Computed values

ζ-Mn2N (space group Pbcn) / optB88-vdW / calculated Eg: 0.00 eV